First-principles data

zero-bias MIM junction of FE Hf₀.₅Zr₀.₅O₂(001) (Pca2_1) with W(110) on both sides, 8 cation planes thick, ordered alloy, bcc W strained to fit the film, abrupt single-domain model, polarization counted from cubic fluorite, with 1/2 O added and 1/2 H added for each outermost cation at its top interface by r2SCAN+rVV10 (remark: not checked against measurements) → ferroelectric modulation of the two-interface mean electron barrier (P↑ minus P↓) -0.20 eV, excess energy of the P↑ state over the P↓ state 0.06 J m⁻², top-contact voltage for zero energy difference between opposite polarizations, to linear order -0.05 V
hydroxylated m-ZrO₂(-111) surface (4.5 bridging OH/nm²), reaction [C4H10O3P]H* + Ru(EtCp)2 → [C4H10O3P]Ru(EtCp)* + EtCpH (Ru(EtCp)2 = bis(ethylcyclopentadienyl)ruthenium) at a full inhibitor layer of butylphosphonic acid (bound by BuPO3H2 + OH* → PC4H10O3* + H2O; 4.5 per nm²), cell footprint 1.33 nm², gas pressure set to 10 Pa by transition-state theory on ωB97M-V//r2SCAN+rVV10 (remark: not checked against measurements; the reference layer relaxed to a lower form; with estimated vibrations) → log10 of the net turnover frequency in s⁻¹ at 150 °C, neglecting competing reactions -29.2, log10 of the net turnover frequency in s⁻¹ at 250 °C, neglecting competing reactions -24.0, log10 of the net turnover frequency in s⁻¹ at 350 °C, neglecting competing reactions -20.4
Ru (space group P6₃/mmc), Os on Ru's site at the I2 stacking fault on (0001) by RPBE on r2SCAN geometries (remark: not checked against measurements) → segregation energy at the site closest to the fault plane (negative = bound) 0.022 eV, E_seg at the most stable site near the fault, negative for binding -0.008 eV
pair of neutral Tc and Ba atoms in vacuum, CM-frame energies, classical scattering off the repulsive wall of the lowest electronic state found by scalar-relativistic ωB97M-V (remark: not checked against measurements) → diffusion cross section at 100 eV 5.32 Å², diffusion cross section at 300 eV 3.51 Å², diffusion cross section at 1000 eV 1.97 Å², diffusion cross section at 3000 eV 1.07 Å²